| compound | symmetry | functional | remark | enthalpy of mixing ΔH_mix from the Cm end members Cd₃Ga₂SnO₈ and Cd₃In₂SnO₈ [meV per atom] |
|---|---|---|---|---|
| Cd3InGaSnO8 | Cm | DFT-PBE | doubtful: it includes the strain energy of another functional's geometry | -10.55 |